First-principles data

Within DFT (r2SCAN), LiHf₂N₃ (P6₃/mmc) is found to have an atomic volume of 13 Å^3/atom.